Cr3BO6 in Pnma by r2SCAN+U => C11 349 GPa, C12 135 GPa, C13 146 GPa, C22 367 GPa, C23 159 GPa, C33 380 GPa
C7H5Br2NO in P212121 by r2SCAN+rVV10 => n(N 2p) per atom summed over filled states 3.8, normalized first moment of the occupied N 2p projected density of states about the VBM -5.44 eV, n(Br 4p) per atom summed over filled states 5.0, normalized first moment of the occupied Br 4p projected density of states about the VBM -2.02 eV
Y3HfNi8 in R3m by r2SCAN => real relative permittivity (n² − k²) at 633 nm -13, imaginary permittivity ε″ at 633 nm 29
C4H7CdIN2OS2 in P21/c by r2SCAN+rVV10 => first-neighbor distance r(H–I) 2.58 Å